{"compound": "AlIn3Ag4Sr2", "space_group": "No. 115", "system": "neutral In-on-Ag antisite defect (InAg) (site 1 of 3), 30-atom simulation cell", "method": "r²SCAN", "mean radial shift ⟨Δr⟩ of the defect's first neighbours (negative if inward) [Å]": 0.118, "displacement d_max of the most displaced host atom [Å]": 0.132}